Computed values

r²SCAN run on Ca3Ni4Si4N3 (I4/mmm), neutral N vacancy, N-rich finished: defect formation enthalpy ΔHf = 2.5 eV
r²SCAN+rVV10 run on Ca3Bi2O (Cmcm), neutral missing calcium atom (v_{Ca}), Ca-rich finished: defect formation enthalpy ΔHf = 3.2 eV
r²SCAN+rVV10 run on defect chalcopyrite CdIn2Se4, neutral missing cadmium atom (v_{Cd}), Cd-rich finished: defect formation enthalpy ΔHf = 3.6 eV
r²SCAN run on BaAu2S2 (I4_1/amd), neutral missing sulfur atom (v_{S}), S-rich finished: defect formation enthalpy ΔHf = 2.3 eV
r²SCAN run on Nd2Fe4Co13 (R3m), neutral missing cobalt atom (v_{Co}), Co-rich finished: defect formation enthalpy ΔHf = 1.5 eV
r²SCAN run on K2SiTe5 (I4/mcm), neutral missing tellurium atom (v_{Te}), Te-rich finished: defect formation enthalpy ΔHf = 0.5 eV
r²SCAN run on ScZr4N5 (C2/m), neutral missing nitrogen atom (v_{N}), N-rich finished: defect formation enthalpy ΔHf = 3.6 eV
r²SCAN run on AgMg2InSe4 (Cm), neutral missing selenium atom (v_{Se}), Se-rich finished: defect formation enthalpy ΔHf = 1.7 eV
r²SCAN+rVV10 run on CuMnInSe3 (Cm), neutral missing selenium atom (v_{Se}), Se-rich finished: defect formation enthalpy ΔHf = 2.5 eV
r²SCAN+U run on LiNiPO4 (Cmcm), neutral missing oxygen atom (v_{O}), O-rich finished: defect formation enthalpy ΔHf = 5.0 eV
r²SCAN run on Ga2TeS2 (I41md), neutral S vacancy, S-rich finished: defect formation enthalpy ΔHf = 2.6 eV
r²SCAN+rVV10 run on BiSbTe3 (R3m), neutral missing antimony atom (v_{Sb}), Sb-rich finished: defect formation enthalpy ΔHf = 1.1 eV
r²SCANh run on Sr2Si5N8 (Pmn2_1), neutral missing nitrogen atom (v_{N}), N-rich finished: defect formation enthalpy ΔHf = 4.8 eV
r²SCAN run on Ag2BeSiS4 (I-4), neutral missing silicon atom (v_{Si}), Si-rich finished: defect formation enthalpy ΔHf = 4.9 eV
r²SCAN run on ErMoN2 (Pnma), neutral N vacancy, N-rich finished: defect formation enthalpy ΔHf = 2.4 eV
r²SCAN run on V3MoO6 (R3), neutral missing oxygen atom (Va_{O}), O-rich finished: defect formation enthalpy ΔHf = 5.6 eV